DFT results

F_O defect in a-In-Zn-O (In/Zn = 1/3), O site originally coordinated by three Zn (1.95, 1.98, 2.01 Å) and one In (2.22 Å), EF at the CBM, referenced to ½F2 and ½O2 by HISS (remark: a learned potential made the glass; not checked against measurements; one site in one model) -> E_f (q = +1) -0.03 eV
o-HfO2 (Pca21) with 6.25 cation % Sr filled layer by layer into adjacent cation planes stacked along [001] and compensating vacancies at 3.12% of the O positions, fully relaxed Hf30Sr2O62 supercell by GGA-PBEsol (remark: not checked against measurements) -> a-axis length 5.237 Å, b-axis length 5.038 Å, c lattice parameter 5.093 Å